We ran r2SCAN+rVV10 on SrCaIBr3 (P21) and found that its lowest Γ-point optical vibrational wavenumber is 33 cm-1, its highest Γ-point phonon frequency including LO–TO splitting is 228 cm-1 and its mean wavenumber of the polar vibrational modes is 70 cm-1.